We ran HSE06 on r2SCAN geometries on a Ga atom (neighbours O at 1.85, 1.85, 1.86 and 1.89 Å; nearest metal Ga at 3.21 Å; 2.63 Å from the defect) at interstitial H (charge +1; as a hydroxyl; nearest metals Zn at 2.4 Å, In at 2.5 Å, Zn at 2.5 Å, Ga at 2.6 Å and Zn at 2.7 Å) in amorphous In-Ga-Zn oxide (In:Ga:Zn = 3:2:1) (remark: such values missed their lab check; a learned potential made the glass) and found that its quadrupole coupling C_Q of ⁷¹Ga is 12.7 MHz and its field-gradient asymmetry η is 0.30.
We ran a collision-limit estimate on PBE0-D3(BJ) on the gas-phase reaction Cr(CO)5(NMe3) → Cr(CO)4(NMe3) + CO (remark: not checked against measurements) and found that its log10 of an upper bound on the high-pressure rate constant in s⁻¹ (200 °C) is 1.2, its log10 of an upper bound on the high-pressure rate constant in s⁻¹ (300 °C) is 4.1 and its log10 of an upper bound on the high-pressure rate constant in s⁻¹ (400 °C) is 6.2.
When the ligand transfer F* + SiCl3(CH3) → Cl* + SiFCl2(CH3), which hands Cl to a top Si atom (originally bonded to 3 N and 1 F) on β-Si3N4(0001) with F and NH coverages of 6.0 and 6.0 nm⁻², respectively (cell area 1.50 nm²) is calculated with RPBE//r2SCAN+rVV10 (remark: not checked against measurements), the adsorption energy before reaction (negative if bound) is 0.23 eV, the reaction energy (from the separated reactants to the separated products) is 0.25 eV, the reaction energy (from the separated reactants to the adsorbed products, before desorption) is 0.58 eV and the desorption energy of the gaseous product is -0.33 eV.
When Mn substituting for Si at the Σ5 (310)[001] symmetric tilt grain boundary in fluorite CoSi2 (1.12 solute atoms per nm²) is calculated with LDA + Landauer transport (remark: the same calculation in r2SCAN missed its lab check on pure metals' clean boundaries; a lower structure may exist; what a magnetic solute adds depends strongly on the functional; may not be converged), the specific resistance added to the clean boundary's is 0.24 fΩ m², the specific resistance is 2.44 fΩ m², the mean electron reflection probability is 66.5 % and the Landauer conductance per area is 0.2720 ×10¹⁵ S/m².
We ran r²SCAN on an O atom (bonded to 1 Ga and 2 Zn; 2.89 Å from the defect) at interstitial H (charge +1; as a hydroxyl; nearest metals Zn at 2.3 Å, Ga at 2.3 Å, Zn at 2.8 Å, Ga at 2.9 Å and Ga at 3.0 Å) in amorphous In-Ga-Zn oxide (In:Ga:Zn = 1:3:2) (remark: such values missed their lab check; a learned potential made the glass; includes a lasting rearrangement of the glass) and found that its quadrupole coupling C_Q of ¹⁷O is -2.71 MHz and its field-gradient asymmetry η is 0.17.
We ran HSE06+rVV10 on r2SCAN+rVV10 geometries on one Ga atom on free-standing monolayer 1H-MoTe2 with two Te vacancies, one in each face and as close as they can be (remark: the same calculation in r2SCAN+rVV10 missed its lab check; at its deepest site the atom has taken the place of one Mo, which it pushed off) and found that its binding energy (at its deepest site, against the free atom, positive if bound) is 3.75 eV and its energy relative to an adatom on the pristine sheet (at its deepest site) is -2.10 eV.
We ran r2SCAN ΔSCF on r2SCAN+rVV10 geometries on a Ga atom (bonded to 3 C, and to O of the surface) of intact adsorbed Ga(iPr)3 on α-cristobalite SiO2(101) with 4.9 single silanols per nm² (coverage 0.61 per nm²) (remark: its lab check passed, but had no case like this; its calibration, in a metal, may not carry over) and found that its core-level Ga 2p3/2 binding energy (from the vacuum level of the adsorbate-free surface, calibrated to one measured line) is 1121.39 eV.
When TS2 of the aqueous Si(OSiH3)2(OH)-OH + H3PO4 + H3O⁺ reaction (Si–O cleavage, cluster model of SiO2) (3 further explicit waters, etchant at 1 mol/L, its parts already together, associative path; at this point: Si-O breaks) is calculated with B3LYP-D4/C-PCM, the Si-O distance (bond to the leaving group) is 2.207 Å and the magnitude of the imaginary frequency is 89 cm-1.
When the EI channel yielding rearranged C5HF6O2⁺ and neutral TaCl4 from gas-phase TaCl4(C5HF6O2), with 2 electrons outgoing (hfac: hexafluoroacetylacetonato) is calculated with PBE0-D3(BJ)//ωB97X-D3(BJ) (remark: not checked against measurements), the thermochemical threshold energy at 0 K is 14.20 eV.
We ran harmonic transition-state theory on rev-vdW-DF2 on the step SiCl4* → SiCl3* + Cl* on EtCp-precovered CoSi(100) (Co/Si termination, 1.9 EtCp nm⁻²) (A = 1.56 nm²) (remark: this method missed its lab check on clean surfaces' barriers; DFT didn't follow the whole path; may be too fast, as any rise to the separated fragments isn't counted) and found that its log10 of the forward rate constant in s⁻¹ (200 °C) is 8.5, its log10 of the forward rate constant in s⁻¹ (300 °C) is 9.2 and its log10 of the forward rate constant in s⁻¹ (400 °C) is 9.7.
When an intermediate of the gas-phase ligand exchange Ni(tmeda)Cl2 + AlI3 → Ni(tmeda)ClI + AlClI2 (triplet, with both the old and the new bonds; tmeda: tetramethylethylenediamine) is calculated with r2SCAN-D4//ωB97X-D3(BJ) (remark: not checked against measurements), the enthalpy at 298 K relative to the separated reactants is -130.5 kJ/mol.
We ran PBEsol on HSE06 geometries on F on O's site next to Nb on Hf's site in monoclinic HfO2 (P21/c) (charge 0, spin 1, on the O site with 3 Hf at a mean 2.08 Å, about C1 symmetry, nucleus: Nb with 6 O at 2.09 to 2.27 Å and 1 F at 2.22 Å, part of the defect and with the most spin) and found that its net spin on the atom (in its Voronoi cell) is 1.365 electrons.
We ran LAK on r2SCAN+rVV10 geometries on HfS2, P-3m1 phase, with 5.56% of S replaced by Br (1.7 × 10^21 cm^-3) (neutral dopants periodically arranged in the layered bulk, cell fixed to the undoped r2SCAN+rVV10 one, spin-orbit interaction omitted) (remark: the same calculation in HSE06 missed its lab check) and found that its optical effective mass along c (undoped host with as many electrons in rigid bands) is 8.10 m_e and its optical effective mass perpendicular to c (undoped host with as many electrons in rigid bands) is 0.517 m_e.
We ran RPBE//rev-vdW-DF2 on O3(ads) → O2(ads) + O(ads) on Rh(111) at an O precoverage of 9.9 nm⁻² (A = 1.01 nm²) (remark: the layer rearranges into a higher form than its reference, and a lower one may exist; the saddle has no imaginary mode on a rigid slab; the search may have missed a lower arrangement of the layer) and found that its reverse activation barrier from the separately adsorbed products is 1.38 eV.
We ran LAK on r2SCAN geometries on a Zn atom (bonded to 4 O at 1.94 to 2.04 Å) in amorphous gallium zinc oxide with an atomic Ga:Zn ratio of 2:1 (quenched structure 4, no defects) (remark: such values missed their lab check; a learned potential made the glass) and found that its quadrupole coupling C_Q of ⁶⁷Zn is -17.2 MHz.
When HI on the Si-terminated PtSi(011) surface (axes b < a < c) with a precoverage of 6.3 I per nm² (A = 1.58 nm²) is calculated with rev-vdW-DF2 (remark: this method missed its lab check on clean surfaces; the surface itself rearranges; an adsorbed state may be short-lived), the change in adsorption energy from the clean surface (positive if weaker) is 0.03 eV.
We ran ωB97M-V//ωB97X-D3(BJ) on gas-phase BCl2(hfac) → BCl2 + hfac (hfac: hexafluoroacetylacetonato) (remark: not checked against measurements) and found that its bond dissociation energy at 0 K is 5.56 eV.
When an ordered monolayer of the aminosilane C14H16F17NSi (O-H* + R-SiMe2(NMe2) → O-SiMe2R* + HNMe2, R = 1H,1H,2H,2H-perfluorodecyl) on OH-saturated 4H-SiC(0001), each outermost Si carrying one OH (1-molecule cell, 3.05 molecules/nm²) is calculated with BEEF-vdW on rev-vdW-DF2 geometries (remark: not checked against measurements; on the hexagonally stacked one of this polytype's two terraces; the reference surface relaxed to a lower form), the reaction energy per molecule (from the uncoated surface and the gas, negative if favourable) is -0.66 eV.
When one extra Sn atom in IrSi (Pnma, #62) (on a Si site, having kicked out the Si atom) is calculated with r²SCAN, the Bader charge of Sn is 0.96 e, the magnetic moment of Sn is 0 μB, the relaxation volume is 23.8 Å³, the shortest Sn-Ir distance is 2.62 Å and the shortest Sn-Si distance is 2.83 Å.
When Rh on C's site in C (Fd-3m) (charge +1, atom: C with 4 C at 1.50 to 1.56 Å and 1 Rh at 2.57 Å, 2.6 Å from the defect) is calculated with r2SCAN ΔSCF (remark: such values missed their lab check; one k-point can split like atoms by about 0.3 eV), the core-level C 1s binding-energy shift (relative to the perfect crystal) is 0.84 eV, the initial-state part of the C 1s shift (relative to the perfect crystal) is 0.91 eV and the final-state (screening) part of the C 1s shift (relative to the perfect crystal) is -0.07 eV.
We ran PBE0-D3(BJ)//ωB97X-D3(BJ) on gaseous Mg(EtCp)(OH) (name: (ethylcyclopentadienyl)(hydroxo)magnesium) (remark: not checked against measurements) and found that its vertical ionization energy is 8.39 eV and its adiabatic ionization energy is 8.07 eV.
When Si at the La position complexed with an O interstitial in A-La2O3 (charge state -1, 4-coordinated O site, C1 but close to Cs symmetry) is calculated with PBEsol at r2SCAN's lattice (remark: the structure may be metastable in r2SCAN), the mean distance from Si to 4 O neighbours (for the defect's Si) is 1.675 Å.
We ran HSE06 on an O vacancy near the interface of amorphous SiO2 on β-Ga2O3(010) (0.4 Å into the amorphous SiO2 from interface 1, at a site bonded to 2 Ga + 1 Si, Fermi level at the VBM of β-Ga2O3, against O2 molecules) (remark: one site in one model; not converged with the cell's size; not checked against measurements) and found that its formation energy (charge +2) is -1.71 eV and its formation energy (charge +1) is 2.04 eV.
We ran ωB97M-V/SMD//B3LYP-D4 on F⁻-induced Si–Ge bond scission in the SiGe model cluster SiH2(GeH3)-GeH3 in water (associative attack at 1 molar etchant, with 6 more water molecules included explicitly) (remark: this method missed its lab check) and found that its Gibbs energy of the product complex relative to the separated reactants (25 °C) is -25.0 kJ/mol.